DFT results

Si, (V_Si–Bi_Si) defect complex, 0 charge state, S = 1/2, symmetry close to Cs by HSE06 (remark: the ground state is unsure; may be spin-contaminated) => N↑ − N↓ summed over all Bi atoms 0.01 electrons, N↑ − N↓ summed over all Si atoms 0.99 electrons